DFT results

compound & symmetry & system & method & result \\
\hline
Bi1 Sb1 Sc2 & P6$_{3}$/mmc, hexagonal & under an applied pressure of 1 GPa & r²SCAN & DOS near E$_{F}$ (about ±0.2 eV) 0.186 states/eV per atom \\
Nb3 Pd2 & I4/mmm, tetragonal & - & AM05 & calculated E$_{g}$ 0.0 eV \\